| Crystal | Symmetry | Case | Functional | Remark | Result |
|---|---|---|---|---|---|
| Cd2Zn2Se3Te | C2, monoclinic | Hg_Zn defect, 1-in-8 replacement | HSE06 | - | theoretical largest energy gap near the Fermi level 1.585 eV; theoretical energy gap between occupied and unoccupied states 1.585 eV |
| LaPtAlSi2 (lanthanum platinum aluminum silicide) | I4mm, tetragonal | (100)-oriented surface, 6.5 Å thick | rev-vdW-DF2 | - | E_vac − E_F 4.1 eV |
| Ta-Ru-Co-Ga compound TaRuCoGa | F-43m, cubic | (110)-oriented surface, 8.5 Å thick | SevenNet-0 (machine-learned potential) | - | surface energy 1.6 J/m2 |
| Fe-Ir-Al compound FeIr4Al3 | P4/mmm, tetragonal | - | r2SCAN | - | length of lattice vector a 4.246 Å; lattice constant c 5.978 Å |
| Co-Ni compound CoNi | P-3m1, trigonal | (10-11)-oriented surface, 6.2 Å thick | r2SCAN | - | surface energy 2.9 J/m2 |
| Ba-Fe-Al compound BaFeAl3 | Pm-3m, cubic | Cu_Fe defect, 1-in-7 replacement | r²SCAN+rVV10 | doubtful: it includes the strain energy of another functional's geometry | ΔE_sub 0.9 eV |
| CsRbGeCl3Br | Amm2 | - | N12-SX | - | theoretical VBM–CBM gap 2.4 eV |
| Li2SnF6 (lithium tin fluoride) | P42/mnm, tetragonal | (001)-oriented surface, 9.2 Å thick | HSE06 | - | IP 10.4 eV |
| Pt-Pd-Bi compound PtPd14Bi | Amm2, orthorhombic | Pt_Pd⁰ defect (site 7 of 7), 32-atom supercell, referenced to the pure elements | r2SCAN | - | formation enthalpy 0.0 eV |
| BaMoF6 (barium molybdenum fluoride) | R-3, rhombohedral | - | PBEsol | - | magnetic moment 0.2 Bohr magnetons per atom |
| U-W compound U2W | I4/mmm, tetragonal | (100)-oriented surface, 5.1 Å thick | r²SCAN+SOC | - | DOS near E_F (about ±0.2 eV) 2.764 states/eV per atom |
| MgRuO4 (magnesium ruthenium oxide) | Pnc2, orthorhombic | Ru_Mg⁰ defect, 24-atom supercell, referenced to the pure elements | r2SCAN | - | formation enthalpy 2.0 eV |
| RbScO2 (rubidium scandium oxide) | - | (110)-oriented film, thickness t ≈ 10 Å (ordered-cell indices), Cs substitution at the outermost Rb sites | HSE06 | - | IP 4.9 eV |
| Ti6PdSb (titanium palladium antimonide) | Pm-3, cubic | Mg_Ti defect, Mg doping level: 16.7% | HSEsol | - | DOS near E_F (about ±0.4 eV) 0.550 states/eV per atom |
| Ir-Rh compound Ir3Rh | I4/mmm, tetragonal | - | HSE06 | - | theoretical VBM–CBM gap 0.0 eV |
| Hf-Cu-Ga compound Hf3Cu6Ga5 | C2/m, monoclinic | V_Ga⁰ defect (5-fold site), 28-atom supercell | PBEsol | - | DOS near E_F (about ±0.4 eV) 0.429 states/eV per atom |
| V3SnO8 | P1 | Sb substituting for V (site 3 of 3), 1 in 9 | SOGGA | - | net magnetic moment of the simulation cell (spin only) 9 μB; largest local magnetic moment (spin contribution) 1.613 μB |
| Ti6N2O | P-31m, trigonal | Ti_i⁰ defect, 27-atom supercell, referenced to the pure elements | PBEsol | - | formation enthalpy 4.9 eV |
| HgZn2S2Se | P3m1, trigonal | Li_Hg defect, 1-in-4 replacement | r2SCAN | - | length of lattice vector a 3.936 Å; lattice constant c 9.846 Å; ⟨d_NN⟩ (dopant site, 4-fold coordination) 2.373 Å; ΔV_atom/V_atom -2.838 % |
| V-Mo compound V5Mo2 | - | (100)-oriented film, slab thickness ca. 9 Å, Miller indices {332} in the underlying cubic lattice, Ta substitution at the outermost V positions | LDA | - | DOS near E_F (about ±0.2 eV) 0.937 states/eV per atom |
| Cs2AgCuO4 (cesium silver copper oxide) | Amm2, orthorhombic | (010)-oriented surface, 7.8 Å thick | r2SCAN | - | surface energy 0.2 J/m2 |
| Fe-Pd-Au compound FePd2Au | P4/mmm, tetragonal | (110)-oriented surface, 5.9 Å thick | HSE12s | doubtful: it includes the strain energy of another functional's geometry | surface energy 1.2 J/m2 |
| LaFCl2 | Cmcm | - | r²SCAN+D3(BJ) | - | hole effective mass (harmonic mean over directions) 1.195 m_e |
| V3CoGaSe8 (vanadium cobalt gallium selenide) | R3m, rhombohedral | As_Se defect (next to 1 Ga and 3 V), 1-in-16 replacement | HSE06 | - | net magnetic moment of the simulation cell (spin only) 7.049 μB; largest local magnetic moment (spin contribution) 1.520 μB |
| B20 NiSi | - | Pd_Si defect, 1-in-16 replacement | PET-OMAD-S (machine-learned potential) | - | ΔE_sub -1.6 eV |
| Eu-Hg compound EuHg3 | P63/mmc, hexagonal | (0001)-oriented surface, 5.0 Å thick | HSE06 | not the ground state | E_vac − E_F 3.6 eV |
| MgFe3C | Pm-3m | - | r2SCAN | doubtful | atomic volume 12 A^3/atom |
| Ta-Nb-Co compound TaNbCo | Fmmm, orthorhombic | (110)-oriented surface, 4.3 Å thick | HSE06 | doubtful: it includes the strain energy of another functional's geometry | surface energy 2.8 J/m2 |
| NiGeO3(0001) slab | R-3, rhombohedral | 18.2 Å thick | vdW-DF-cx | - | IP 4.9 eV |
| LaScAl2O6 (lanthanum scandium aluminum oxide) | Imm2, orthorhombic | (100)-oriented surface, 10.6 Å thick | r²SCAN+rVV10 | doubtful: it includes the strain energy of another functional's geometry | surface energy 1.6 J/m2 |
| Rb2TeSe2 | Cmc21, orthorhombic | - | r2SCAN | - | Debye temperature Θ_D from the average sound velocity 152.2 K |
| Ti3FeAl3Si2 (titanium iron aluminum silicide) | P31m, trigonal | Fe_Ti⁰ defect, 27-atom supercell | HSE06 | doubtful: the cells may be in different spin or electronic states, so their differences needn't come from the stated change | DOS near E_F (about ±0.4 eV) 0.338 states/eV per atom |